derived from AMSET without the carriers' screening of phonons (r2SCAN's bands fitted to HSE06's, with spin-orbit coupling), and from the phonons' Boltzmann equation (r2SCAN+rVV10) gives CaMg$_5$Sb$_4$ [#164] a maximum p-type thermoelectric figure of merit at 900 K (κ$_L$ scaled from 300 K) of 0.63.
derived from AMSET without the carriers' screening of phonons (r2SCAN's bands fitted to HSE06's, with spin-orbit coupling), and from the phonons' Boltzmann equation (r2SCAN) predicts that La$_2$HgS$_4$ [#12] has a maximum p-type thermoelectric figure of merit at 900 K (κ$_L$ scaled from 300 K) of 0.15.